Simulation summary

Within PBEsol ΔSCF on r²SCAN+rVV10 geometries, an O atom (bonded to H and C; donating an H bond to F) of intact adsorbed HCOOH on fluorinated wurtzite ZnO(10-10) with 11.9 F per nm² (coverage = 0.75/nm2) (remark: not checked against measurements; the surface is metastable, as it has a lower form; at best metastable, as a reacted form is lower) is found to have a XPS chemical shift of O 1s vs. O bonded to H and C in the free HCOOH molecule of -0.48 eV.
Within LAK ΔSCF on r²SCAN geometries, an O atom (bonded to 2 Al at 1.81 to 1.84 Å and 1 Mo at 2.16 Å; 2.7 Å from the defect's centre; 1.9 Å into the amorphous Al2O3 from the electrode's outer plane) at interstitial O (1.1 Å outside the electrode's outer plane) in a stack of metal-insulator-metal stack (amorphous Al2O3, Mo(110) electrodes, O excess of 6.2 atoms/nm²) (remark: atoms' shifts narrowly missed their lab check; one small model of the interface; the stack has a lower, rebuilt form; the shift's zero is unsure by a few tenths of an eV) is found to have an EB(O 1s) − ⟨EB⟩(O 1s in defect-free amorphous Al2O3, 3–5.5 Å from the metal) of -1.58 eV.